MgO5Zn4 [R3m]
functional: r²SCAN
hole mass (harmonic mean over directions): 0.715 m_e

N2NbZr [P3m1]
functional: PBE
density of states within about 0.4 eV of the Fermi level: 0.413 states/eV per atom

Sc3Ga2N5 [I4/mmm], +1.2% biaxial strain in the (001) plane
functional: PBE
energy relative to the unstrained cell: 3.176 meV/atom
mean in-plane stress, positive in tension: 3.781 GPa

AsClLaRb [R3m]
functional: HSE06@PBE
calculated smallest direct gap: 2.614 eV